Calculated properties

Formula, Space group, Method, Formation energy from the elements [eV/atom]
Zr2SnTiTe8, C2/m, r2SCAN+D3(BJ), -0.72